Simulation summary

Compound & Space group & System & Method & Remark & Result \\
\hline
α-quartz silicon(IV) oxide & P3$_2$21, No. 154 & vacancy-Ge pair (V$_{\mathrm{O}}$–Ge$_{\mathrm{Si}}$), charge -1, spin 1/2, about C1 symmetry, nucleus: O with 2 Si at 1.60 to 1.64 Å, 3.71 Å from the atom with the most spin & HSE & a lower, rearranged state exists & isotropic ¹⁷O hyperfine constant A$_{iso}$ -64.5 MHz; anisotropic ¹⁷O hyperfine coupling constant b (A∥ = a + 2b) -9.41 MHz; ¹⁷O C$_Q$ -4.71 MHz; EFG asymmetry parameter η 0.39; spin density integrated over the atom's Voronoi cell 0.062 electrons; spin-up minus spin-down s occupation in the atom's PAW sphere 0.007 electrons \\
monoclinic hafnium dioxide & - & native Hf interstitial (Hf$_{\mathrm{i}}$), charge -1, spin 1/2, about C1 symmetry, nucleus: O with 4 Hf at 2.14 to 2.28 Å, 3.55 Å from the atom with the most spin & r2SCAN on HSE06 geometries & in a test radical the isotropic part was over 25% off the all-electron value & isotropic ¹⁷O hyperfine constant A$_{iso}$ -6.92 MHz; anisotropic ¹⁷O hyperfine coupling constant b (A∥ = a + 2b) -3.67 MHz \\
sapphire (aluminium oxide) & - & C replacing O (C$_{\mathrm{O}}$), charge +3, spin 1/2, about C1 symmetry, nucleus: O with 1 C at 1.41 Å and 3 Al at 1.89 to 2.19 Å, 1.41 Å from the atom with the most spin & DD-PBE0 on HSE06 geometries & - & isotropic ¹⁷O hyperfine constant A$_{iso}$ -10.3 MHz; anisotropic ¹⁷O hyperfine coupling constant b (A∥ = a + 2b) -14.9 MHz; ¹⁷O C$_Q$ -7.91 MHz; spin density integrated over the atom's Voronoi cell 0.076 electrons \\